- RbTlCl<sub>2</sub> in Fm-3m: HSEsol total magnetic moment per atom 0.0 μ_B/atom
- K<sub>2</sub>PdRuO<sub>6</sub> in Imma: r2SCAN total magnetic moment per atom 0.0 μ_B/atom
- Cu2BeSiSe4 in I-4: r2SCAN total magnetic moment per atom 0.0 μ_B/atom
- Ni<sub>2</sub>Pd<sub>2</sub>Be in I4/mmm: r2SCAN heat of formation -0.2 eV atom⁻¹
- Cs<sub>34</sub>Sr<sub>7</sub>S<sub>24</sub> in P1: r2SCAN volume 42 Å³/atom
- Re<sub>3</sub>S<sub>2</sub>Br<sub>5</sub> in R3: PBE total magnetic moment per atom 0.0 μ_B/atom
- CaCoRh2Si2 in Cmmm: r2SCAN energy relative to competing phases 98 meV/atom
- MgTi<sub>2</sub>O<sub>4</sub> in Cmcm: the learned potential PET-MAD, at its own relaxed structure and not DFT's equilibrium volume predicted by a machine-learned interatomic potential 9.76 Å³/atom, MLIP formation energy (MLIP-relaxed structures) -3.096 eV atom⁻¹, ML-potential decomposition energy (negative if stable, all structures relaxed with the same potential) 41 meV/atom